DFT results

Formula; System; Method; Remark; Result
180° wall between polar domains on the (112̄0) plane of wurtzite AgI; armchair domain wall between opposite polarities, +3% biaxial strain transverse to the polar axis; LDA on r2SCAN+rVV10 geometries; "not checked against measurements; the functionals may have ended in unlike forms of the wall"; domain-wall energy 31 mJ/m²
180° (112̄0) domain wall in the R3c phase of LiNbO₃; Y-wall, -3% biaxial strain in the plane normal to the polar axis; DFT (r2SCAN); not checked against measurements; "domain-wall energy 192.8 mJ/m²; ΔP (across the wall) 179.9 μC cm⁻²"